First-principles data

CH3CH(CH3)OH on MeCp-covered Ru(0001) (MeCp coverage 1.9 nm⁻²), 1.59 nm² of surface per periodic cell / rev-vdW-DF2 (remark: this method missed its lab check on clean surfaces; the clean surface's cell may differ in width) / adsorption energy penalty vs. the clean surface (positive = weaker binding) 0.11 eV
MoOF4* on O-precovered Mo(110), 10.7 O nm⁻², 1.12 nm² of surface per periodic cell / r²SCAN+rVV10//rev-vdW-DF2 (remark: the same calculation in rev-vdW-DF2 missed its lab check on clean surfaces; the layer rearranges into a higher form than its reference, and a lower one may exist; an adsorbed state may be short-lived; it may split as it lands; the layer has a lower arrangement that the search missed) / adsorption energy penalty vs. the clean surface (positive = weaker binding) 2.06 eV